DFT results

| Crystal | Space group | Theory | Density of states within about 0.4 eV of the Fermi level [states/eV per atom] |
|---|---|---|---|
| cubic Cu3AsS4 | #215 | r2SCAN+D4 | 0.336 |